Calculated properties

outward diffusion of N at the Si-terminated tetragonal MoSi2(112) surface, the most weakly bound atom of an adsorbed layer of 4.8 N atoms/nm² (4 per cell), with the others left on the surface, from its most stable site up to 2.15 Å deep to that on the surface; RPBE + harmonic transition-state theory on rescaled rev-vdW-DF2 geometries and vibrations (remark: not checked against measurements); log10 of the rate constant in s⁻¹ (200 °C): 9.1; log10 of the rate constant in s⁻¹ (300 °C): 9.8; log10 of the rate constant in s⁻¹ (400 °C): 10.3
hydrogenated amorphous SiCN with 39 atomic percent hydrogen (simulated as Si<sub>36</sub>N<sub>22</sub>C<sub>28</sub>H<sub>54</sub>), reaction Si-CH3 + NH3 → Si-NH2 + CH4 of one molecule with one Si-CH3 bond, for one 1.85 Å Si–C bond selected for low product energy, attacked Si coordinated by 2 N and 2 C, leaving C by 3 H and 1 Si, at 108°, 110° and 114° to the breaking bond; transition-state theory on r2SCAN+rVV10 (remark: not checked against measurements; the glass is a bond-switching model; may be several orders of magnitude too high; no tunnelling or back reaction); log10 of the rate constant in s⁻¹ (once the molecule is beside the bond, 25 °C): -49.3; log10 of the rate per bond in s⁻¹ (in equilibrium with the gas at 1 bar, 25 °C): -52.1
outward diffusion of H at the Si-terminated NiSi2(111) surface, 2.0 H atoms/nm², from its most stable site 2.58 to 5.16 Å deep to that up to 2.58 Å deep, no tunneling; RPBE + harmonic transition-state theory on rescaled rev-vdW-DF2 geometries and vibrations (remark: not checked against measurements); log10 of the rate constant in s⁻¹ (200 °C): 11.3; log10 of the rate constant in s⁻¹ (300 °C): 11.7; log10 of the rate constant in s⁻¹ (400 °C): 11.9
amorphous Nb2O5, reaction Nb-O + H2O → Nb-OH + H-O of one molecule with one Nb-O bond, at one 1.86 Å bond picked for a low transition state and for a low product, with the attacked Nb bonded to 5 O, and the leaving O to 2 Nb at an angle of 110° to the bond; transition-state theory on r2SCAN+rVV10 (remark: not checked against measurements; a learned potential made the glass; other bonds change too; the search is unsure in glasses with a metal; the attacked bond doesn't fully break; no tunnelling or back reaction); log10 of the rate constant in s⁻¹ (once the molecule is beside the bond, 400 °C): 8.0; log10 of the rate constant in s⁻¹ (once the molecule is beside the bond, 900 °C): 10.0
non-crystalline SiO<sub>2</sub>, reaction Si-O + HF → Si-F + H-O of one molecule with one Si-O bond, local geometry of one site selected for a low transition state: Si–O 1.62 Å, Si–O–Si 128°, 4 O nearest neighbours at the attacked Si, 2 Si at the leaving O; transition-state theory on r2SCAN+rVV10 (remark: not checked against measurements; a learned potential made the glass; may be several orders of magnitude too high; the highest of 2 saddles; no tunnelling or back reaction); log10 of the rate constant in s⁻¹ (once the molecule is beside the bond, 25 °C): -1.8; log10 of the rate per bond in s⁻¹ (in equilibrium with the gas at 1 bar, 25 °C): -2.1
amorphous carbon-doped silicon oxide (SiCOH) with a methyl/Si molar ratio of two thirds (represented by Si<sub>27</sub>C<sub>18</sub>O<sub>45</sub>H<sub>54</sub>), reaction Si-O + H2S → Si-SH + H-O of one molecule with one Si-O bond, attack on Si bonded to 3 O and 1 C, cleaving one typical 1.63 Å bond to O that bridges 2 Si at 148°; transition-state theory on r2SCAN+rVV10 (remark: not checked against measurements; the glass is a bond-switching model; may be several orders of magnitude too high; rough, as the saddle's unstable mode wasn't resolved; no tunnelling or back reaction); log10 of the rate constant in s⁻¹ (once the molecule is beside the bond, 25 °C): -22.6; log10 of the rate per bond in s⁻¹ (in equilibrium with the gas at 1 bar, 25 °C): -30.3
gas-phase reaction Al(iPr-amd)(CH3)2 → Al(CH3CH(CH3)NC(CH2)NCH(CH3)CH3)(CH3) + CH4, iPr-amd: N,N'-diisopropylacetamidinate; transition-state theory on ωB97M-V//PBE0-D3(BJ) with Lindemann falloff (remark: this method missed its lab check on main-group rates); log10 of the rate constant in s⁻¹ (300 °C, in 100 Pa of N2): -11.9
gas-phase reaction SiH2I2 → SiHI + HI; transition-state theory on ωB97M(2)//PBE0-D3(BJ) with Lindemann falloff (remark: the same calculation in ωB97M-V missed its lab check on main-group rates; the saddle lies below the separated products); log10 of the rate constant in s⁻¹ (300 °C, in 100 Pa of N2): -9.3
phosphosilicate glass (P/Si molar ratio 0.125, simulated as Si<sub>32</sub>P<sub>4</sub>O<sub>74</sub>), reaction P-O + HF → P-F + H-O of one molecule with one P-O bond, one representative bond, r = 1.55 Å, attacked atom P (neighbors O ×4), leaving atom O (neighbors P ×1, Si ×1, bond angle 147°); transition-state theory on r2SCAN+rVV10 (remark: not checked against measurements; the glass is a bond-switching model; other bonds change too; may be several orders of magnitude too high; the highest of 3 saddles; the H passes by way of another atom; a higher saddle may lie on the way; no tunnelling or back reaction); log10 of the rate constant in s⁻¹ (once the molecule is beside the bond, 25 °C): -11.8; log10 of the rate per bond in s⁻¹ (in equilibrium with the gas at 1 bar, 25 °C): -11.8
outward carbon transport at the (100)-oriented iridium surface, 1.7 C/nm², most stable site at 2.15–4.3 Å depth → most stable site at depth ≤ 2.15 Å; r2SCAN+rVV10 + harmonic transition-state theory on rescaled rev-vdW-DF2 geometries and vibrations (remark: the real surface reconstructs, unlike this one); log10 of the rate constant in s⁻¹ (200 °C): -7.0; log10 of the rate constant in s⁻¹ (300 °C): -3.5; log10 of the rate constant in s⁻¹ (400 °C): -1.1
near-surface diffusion of C deeper into Co/Si-terminated CoSi<sub>2</sub>(110), 1.2 C atoms per nm², from the lowest-energy adsorption site to the lowest-energy subsurface site at depth ≤ 2.15 Å; r2SCAN+rVV10 + harmonic transition-state theory on rescaled rev-vdW-DF2 geometries and vibrations (remark: not checked against measurements; a lower route may have been missed); log10 of the rate constant in s⁻¹ (200 °C): 3.4; log10 of the rate constant in s⁻¹ (300 °C): 5.1; log10 of the rate constant in s⁻¹ (400 °C): 6.3
outward sulfur transport at the (111)-oriented rhodium surface, sulfur at 1.8 atoms/nm², resurfacing from the most favorable site at most 2.15 Å deep to the most favorable surface site; rev-vdW-DF2 + harmonic transition-state theory (remark: not checked against measurements; a host atom moved far off its site; the saddle leads to a state with a displaced host atom); log10 of the rate constant in s⁻¹ (200 °C): 10.9; log10 of the rate constant in s⁻¹ (300 °C): 11.3; log10 of the rate constant in s⁻¹ (400 °C): 11.5